In2Al3N5 in R3m, at 10 GPa | GW (G₀W₀@HSE06) | calculated band gap: 2.69 eV
LaCo2Si2 in Fmmm | r²SCAN | lattice parameter a: 5.570 Å | lattice parameter b: 5.572 Å | unit-cell edge length c: 10.33 Å | mass density: 6.482 g/cc | average nearest-neighbor distance ⟨d_NN⟩: 2.444 Å | mean interatomic distance between cobalt and its 4 nearest neighbouring atoms: 2.269 Å
PtIn in R-3m, No. 166 | HSE06 | mean density of states in a window of roughly ±0.4 eV centred on E_F: 0.278 states/eV per atom | highest zone-center phonon frequency of the computed cell: 148.9 cm⁻¹
ZnScSe2 in P4/mmm, No. 123 | r²SCAN | V/N: 20.3 Å^3/atom
SrMgZnGa2 in I-4m2, No. 119 | HISS | V/N: 22.3 Å^3/atom
ZnCd2STe2 in P3m1 | HSE06 | calculated minimum direct band gap: 0.803 eV
TiMo5 in Cmmm, No. 65, at the lattice parameters of VMo5 | PBEsol | lowest optical phonon frequency at Γ (imaginary shown as negative): 198.4 cm⁻¹
YNiGa in P-6m2, No. 187 | AM05 | mean density of states in a window of roughly ±0.2 eV centred on E_F: 0.783 states/eV per atom | Fermi-surface average of v_F: 4.252 10⁵ m/s